We ran RPBE on a Nb_{Co} center in fcc Co and found that its local moment of the impurity atom is -0.5 Bohr magnetons and its change in total magnetic moment due to the defect is -4.7 Bohr magnetons.